Calculated properties

HfZrSe3Te [P3m1], +2% biaxial strain in the (0001) plane by r2SCAN+rVV10 => unit-cell edge length a 3.897 angstrom, c-axis lattice parameter 12.57 angstrom, density 6.370 g/cc, nearest-neighbor distance averaged over all atoms 2.731 angstrom, smallest first-neighbour distance of selenium 2.674 angstrom, maximum first-shell Se–neighbour separation r_max 2.716 angstrom
Si2TeS3 [Cm] by rVV10 (remark: doubtful) => mh* (harmonic average over directions) 1.691 mₑ
scandium indium aluminum nitride (Sc2InAlN4) [Pm], +1% uniaxial strain along [010] by DFT-r2SCAN => energy relative to the unstrained structure 0.653 meV per atom, uniaxial tensile stress (negative in compression) 1.517 GPa
CaZrH6 [Fm-3m] by DFT-r2SCAN (remark: without LO-TO splitting) => highest phonon wavenumber at q = 0 (without LO–TO splitting) 1828 cm^-1